Computed values

ZrReH6 [R3m] by DFT (r2SCAN) → mean atomic volume 9 Å3/atom
Ga4AuMg [I4/mcm] by DFT (PBEsol) → mean atomic volume 18 Å3/atom
ordered LiSn0.5Ge0.5O2 [Cm] by DFT (r2SCAN) → mean atomic volume 12 Å3/atom
Cd3Nb [Pm-3m] by isotropic Eliashberg theory in PBEsol → superconducting transition temperature from isotropic Eliashberg theory 0.0 K
ScNb2Zn2 [I4/mmm] by DFT (r2SCAN) (remark: the magnetic order is undecided) → total magnetic moment per atom 0.0 Bohr magnetons per atom
WVNaO6 [Cm] by DFT (r2SCAN) → mean atomic volume 13 Å3/atom
LuRbCs2F6 [P21/c] by DFT (r2SCAN) → density ρ 4.87 g/cm³, energy above the lowest-energy combination of other phases -10 meV/atom, cohesive energy of the solid 4.74 eV per atom
La2Si4CN6 [Pnma] by hybrid DFT (HSE06) → calculated min. direct gap 3.37 eV
MgHgP2S6 [R3] by r²SCAN+rVV10 → total magnetic moment per atom 0.0 Bohr magnetons per atom
Y2B3H [R-3m] by DFT (r2SCAN) → resistivity ρ at 300 K 24 μΩ·cm
W5SiB2 [I4/mcm] by DFT (r2SCAN) → density ρ 15.97 g/cm³, energy above the lowest-energy combination of other phases -13 meV/atom, cohesive energy of the solid 7.38 eV per atom, Fermi-level density of states 0.48 per eV per atom
PbMg3S [Pm-3m] by r²SCAN+rVV10 → formation enthalpy -0.4 eV per atom
NbLi3S4 [P-43m] by r²SCAN with independent particles and HSE06's gap, where absorption reaches 1 per μm (remark: by direct transitions alone, 0.33 eV above the indirect gap) → E(α = 1 μm⁻¹) 3.61 eV
TcSO6F [P21/c] by hybrid DFT (HSE06) → calculated min. direct gap 4.42 eV
InCuBaS3 [Cmcm] by DFT (r2SCAN) → mean atomic volume 22 Å3/atom
beta-bismuth(I) iodide by HSE06 with spin-orbit coupling → signed inversion gap at the HSE06 level (positive if normal, negative if inverted) -0.14 eV, E_g (HSE06+SOC) 0.00 eV, HSE06 topological band gap 0.00 eV
CsGeIBr2 [P212121] by r²SCAN+rVV10 → maximum eigenvalue of the hole effective-mass tensor 2.32 mₑ, vertical energy spacing from the valence band edge to the next band below 0.15 eV, smallest vertical gap to the next band up among states near the conduction band edge 0.00 eV, minimum splitting between the top two valence bands near the VBM 0.00 eV, magnitude of the exchange splitting of the conduction band edge 0.00 eV, splitting between the spin-up and spin-down valence band maxima 0.00 eV
CuBr [P4/nmm] by r²SCAN, of the electrons alone → n 2.086, optical anisotropy Δn 0.185 [experiment: CuBr (F-43m): refractive index 2.12 (printed as n_e)]
Mg3BN3 [P-6m2] by r²SCAN+rVV10 → static k value 9
BaCrH4 [P4/mmm] by DFT (r2SCAN) → mean atomic volume 12 Å3/atom
ZnPtLiSb [F-43m] by DFT (r2SCAN) → total magnetic moment per atom 0.0 Bohr magnetons per atom
Ti3Ca2O8 [P2/m] by r²SCAN, of the electrons alone, at long wavelengths → n 2.074, optical anisotropy Δn 0.297
CaNaBO3 [C2/m] by DFT (r2SCAN) → optical permittivity ε_opt 2.70, lowest optical phonon frequency at Γ -91 cm⁻¹, highest phonon frequency at Γ with the non-analytical term correction 1378 cm⁻¹
ZrHS [P4/nmm] by DFT (r2SCAN) → formation enthalpy -1.2 eV per atom